DFT results

DFT-HSE06 gives NbSbO5 [No. 74] a volume of 14 Å³ per atom.
DFT-r2SCAN predicts that InRu3CoSc3 [No. 166] has an energy of formation of -0.4 eV per atom.
DFT-r2SCAN predicts that AlMgCaLiS4 [No. 7] has a volume of 23 Å³ per atom.
Experimentally, GaInP2 (R3m) has a band gap of 1.8 eV (spontaneously ordered sample, approximate value). DFT-HSE06 predicts that CuPt-ordered GaInP2 has a theoretical band gap of 1.5 eV.